DFT results

## KNaThF6 [P-3]
r2SCAN shifted to the HSE06 gap results
refractive index at long wavelengths: 1.48
electronic permittivity: 2.18
refractive index at 589 nm: 1.48
birefringence at long wavelengths: 0.010
birefringence at 589 nm: 0.011
Abbe number: 98